* monoclinic GaIn2Ag3O6 [C2/m]: hybrid DFT (HSE06) mean distance from In to its 6 nearest neighbours 2.173 Å, mean distance from Ga to its 6 nearest neighbours 2.015 Å
* monoclinic ordered InCl0.4Br0.6 [C2/m]: DFT (r2SCAN) mean distance from In to its 6 nearest neighbours 3.264 Å
* monoclinic InSbSe3 [P21/m]: r2SCAN+D3(BJ) mean distance from In to its 6 nearest neighbours 2.787 Å